DFT results

| crystal | space group | functional | remark | formation energy referenced to the P21/m phases of HfTe3 and TiTe3 [meV per atom] |
|---|---|---|---|---|
| HfTe18Ti5 | P1 | HSE06+D3(BJ) | doubtful: it includes the strain energy of another functional's geometry | 3.658 |